{"formula": "polar Pca2₁ HfO2 containing In on 12.5% of cation sites together with compensating O-site vacancies on 3.12% of O sites", "case": "no applied stress, one SQS realization with cell contents Hf28In4O62", "xc": "r2SCAN+rVV10", "effective coordination number of In": 6.0, "mean bond length of In [Å]": 2.169, "effective coordination number of Hf": 6.6, "mean bond length of Hf [Å]": 2.126, "effective coordination number of O": 3.4, "mean bond length of O [Å]": 2.130}